Calculated properties

compound	functional	remark	Γ<sub>hop</sub> per path in the second easiest direction at 25 °C [s⁻¹]	Γ<sub>hop</sub> per path in the second easiest direction at 100 °C [s⁻¹]	Γ<sub>hop</sub> per path in the second easiest direction at 250 °C [s⁻¹]	Γ<sub>hop</sub> per path in the second easiest direction at 400 °C [s⁻¹]
single Ga_ad on bare, dimerized Si(100) (buckled, p(2×2))	transition-state theory on rev-vdW-DF2 with r2SCAN+rVV10's prefactor	the same calculation in r2SCAN+rVV10 missed its lab check on barriers; a lower route may have been missed	360000	1e+07	4.8e+08	4e+09